Simulation summary

PBEsol on rescaled r2SCAN geometries run on copper (Cu) (space group Fm-3m), (111) cleavage through a layer of substitutional Ag on Cu sites, Ag coverage 9.04 atoms nm⁻² or 1 per 2 primitive 1×1 cells, no net cell charge, cleavage through a 2.06 Å interlayer gap (remark: not checked against measurements) finished: W_sep(with Ag) − W_sep(pure) per Ag atom for rigid cleavage = -0.38 eV, critical stress σc for rigid cleavage, estimated at the r²SCAN peak-stress opening = 20.0 GPa, relative shift of the maximum traction from the pure-crystal value, estimated at the opening of maximum traction in r2SCAN = -15.4 %